{"formula": "Zn6S3Se2Te", "sg": "P3m1, No. 156", "xc": "HSE06 hybrid DFT", "computed width of the largest electronic gap close to E_F [eV]": 1.174, "computed occupied-unoccupied gap [eV]": 1.174}
{"formula": "yttrium silicide (Y5Si3)", "sg": "P6_3/mcm, No. 193", "case": "Cr at the Y position (15-fold site), 1 in 20", "xc": "MACE-MPA-0 (machine-learned potential)", "substitution energy E_sub [eV]": 2.43}
{"formula": "intermetallic AgCuSn", "sg": "F-43m, No. 216", "xc": "GGA-PBEsol", "C44 [GPa]": 24.79, "Poisson's ratio (Hill)": 0.384, "longitudinal wave speed c_L in a polycrystal [km s⁻¹]": 3.811, "transverse sound velocity v_t of the polycrystalline aggregate [km s⁻¹]": 1.656, "θ_D from the mean sound velocity [K]": 209.8}
{"formula": "Cs2TlSb", "sg": "Imm2", "case": "(100) surface, 9.2 Å film", "xc": "WC", "electron affinity [eV]": 0.77}
{"formula": "intermetallic WMo2Cr", "sg": "P4/mmm, No. 123", "xc": "GGA-PBEsol", "lowest ω_opt(Γ) (< 0 if imaginary) [cm-1]": 146.2}
{"formula": "Mn3Fe4", "sg": "C2/m", "case": "(110) surface, 3.8 Å film", "xc": "GGA-PBEsol", "remark": "doubtful", "average nearest-neighbor distance ⟨d_NN⟩ [Å]": 2.330, "height difference between the highest and lowest nuclei in the film [Å]": 2.596, "minimum nearest-neighbour distance [Å]": 2.294}
{"formula": "intermetallic HfZrIr6", "sg": "P4/mmm, No. 123", "xc": "r2SCAN meta-GGA", "density of states within about 0.4 eV of the Fermi energy [states/eV per atom]": 0.703}
{"formula": "intermetallic PtCu2Al2", "sg": "P3m1, No. 156", "case": "(11-20) surface plane, 8.1 Å film", "xc": "HSE06 hybrid DFT", "remark": "doubtful: it includes the strain energy of another functional's geometry", "E_surf [J m-2]": 1.42}
{"formula": "intermetallic TaTi3Rh4Cu16", "sg": "P-43m, No. 215", "xc": "GGA-PBEsol", "ΔH_f [eV per atom]": -0.17}
{"formula": "scandium molybdenum oxide (ScMoO2)", "sg": "R-3m, No. 166", "case": "(11-20) surface plane, 6.0 Å film", "xc": "r2SCAN meta-GGA", "average nearest-neighbor distance ⟨d_NN⟩ [Å]": 2.022, "height difference between the highest and lowest nuclei in the film [Å]": 4.577, "minimum nearest-neighbour distance [Å]": 1.957}
{"formula": "β-ZnP2", "sg": "P2_1/c, No. 14", "case": "Ga at the Zn position (site 1 of 2), 1 in 8", "experiment": "undoped ZnP2 (black modification (type 2), P21/c): band gap 1.6 eV (single crystal, 2 K, from D exciton series, E perpendicular to c)", "xc": "mTASK", "computed width of the largest electronic gap close to E_F [eV]": 1.437, "computed occupied-unoccupied gap [eV]": 0.000}
{"formula": "BeZnGe2As4", "sg": "I-4, No. 82", "xc": "r2SCAN meta-GGA", "bulk modulus B_0 [GPa]": 75}
{"formula": "Li2TlI2Cl", "sg": "I-42m", "xc": "DFT-LDA", "mean atomic volume [Å^3/atom]": 27.9}
{"formula": "yttrium niobium oxide (YNbO4)", "sg": "P2/c, No. 13", "case": "neutral Nb antisite on the Y site, 24-atom cell", "xc": "r2SCAN meta-GGA", "net spin magnetic moment per cell [μB]": 2, "largest atomic spin magnetic moment [μB]": 0.628}
{"formula": "Ca4Zn3In", "sg": "I4/mmm", "case": "(100) surface, 13.0 Å film", "xc": "GGA-PBEsol", "computed energy band gap [eV]": 0.00}
{"formula": "WPO5", "sg": "C2/c, No. 15", "case": "As at the O position (site 2 of 3), 1 in 20", "xc": "r2SCAN meta-GGA", "a [Å]": 7.210, "b [Å]": 7.898, "lattice parameter c [Å]": 7.363, "average distance from the dopant atom to the nearest neighboring atom [Å]": 2.207, "relative variation of the volume per atom [%]": 2.265}
{"formula": "ZrMn6Sn6", "sg": "P6/mmm", "case": "Cd substituting for Sn (site 2 of 3), 1 in 18", "xc": "GGA-PBEsol", "density of states within about 0.4 eV of the Fermi energy [states/eV per atom]": 0.612, "spin polarisation in the vicinity of the Fermi level [%]": -0.93, "net spin magnetic moment per cell [μB]": 37.79, "largest atomic spin magnetic moment [μB]": 2.296}
{"formula": "Ta4WC2N3", "sg": "P3m1, No. 156", "case": "neutral N antisite on the C site (next to 6 Ta), 40-atom cell, from the pure elements", "xc": "SevenNet-l3i5 (machine-learned potential)", "formation enthalpy [eV]": -2.34}
{"formula": "AlIn2B3P3Sb3", "sg": "P31m", "xc": "PBEsol+D3", "ΔH_mix relative to InBPSb (P3m1) and AlBPSb (P3m1) [meV/atom]": -5.891}
{"formula": "Ta2O5", "sg": "Cmmm", "case": "Re substituting for Ta, 1 in 8", "xc": "r2SCAN meta-GGA", "remark": "doubtful", "substitution energy E_sub [eV]": 5.78}
{"formula": "lithium niobium telluride (LiNbTe2)", "sg": "P6_3/mmc, No. 194", "xc": "r2SCAN meta-GGA", "a [Å]": 3.792, "lattice parameter c [Å]": 14.75}
{"formula": "CdZnGeO4", "sg": "Cm", "case": "neutral Ge vacancy (6-fold site), 28-atom cell", "xc": "r2SCAN meta-GGA", "net spin magnetic moment per cell [μB]": 4}
{"formula": "CaOCl", "sg": "C2/m, No. 12", "xc": "optB88-vdW", "computed energy band gap [eV]": 3.02}
{"formula": "tin germanide (SnGe6)", "sg": "R-3m, No. 166", "xc": "r2SCAN meta-GGA", "density of states within about 0.4 eV of the Fermi energy [states/eV per atom]": 0.042}
{"formula": "AuBiO2", "sg": "C2/m", "case": "neutral Bi-on-Au antisite (site 2 of 2), 32-atom cell, from the pure elements", "xc": "r2SCAN meta-GGA", "formation enthalpy [eV]": 0.38}
{"formula": "YbNi2B2C", "sg": "I4/mmm, No. 139", "case": "(100) surface plane, 6.9 Å film", "xc": "r2SCAN meta-GGA", "remark": "doubtful", "density of states within about 0.2 eV of the Fermi energy [states/eV per atom]": 0.789}
{"formula": "scandium telluride (ScTe)", "sg": "P6_3/mmc, No. 194", "case": "Br at the Te position (site 2 of 2), 1 in 16", "xc": "DFT-LDA", "density of states within about 0.4 eV of the Fermi energy [states/eV per atom]": 0.623}
{"formula": "calcium indium fluoride (CaInF6)", "sg": "Fm-3m, No. 225", "case": "(001) surface plane, 4.3 Å film", "xc": "r2SCAN meta-GGA", "average nearest-neighbor distance ⟨d_NN⟩ [Å]": 2.088, "height difference between the highest and lowest nuclei in the film [Å]": 4.045, "minimum nearest-neighbour distance [Å]": 2.023}
{"formula": "Fe4Si3Ge", "sg": "Im-3m, No. 229", "xc": "HSE06 hybrid DFT", "remark": "doubtful", "density of states within about 0.4 eV of the Fermi energy [states/eV per atom]": 0.076}
{"formula": "SnGe7C2", "sg": "I-4m2, No. 119", "case": "neutral Ge monovacancy (site 2 of 4), 50-atom cell, from the pure elements", "xc": "PET-OMAD-S (machine-learned potential)", "formation enthalpy [eV]": 0.19}
{"formula": "cobalt aluminum silicide (Co3Al3Si)", "sg": "R-3m, No. 166", "case": "As at the Si position, 1 in 4", "xc": "r2SCAN meta-GGA", "remark": "doubtful", "substitution energy E_sub [eV]": 0.91}
{"formula": "intermetallic MoPd3", "sg": "I4/mmm, No. 139", "case": "(100) surface plane, 3.8 Å film", "xc": "DFT-LDA", "vacuum work function [eV]": 5.35}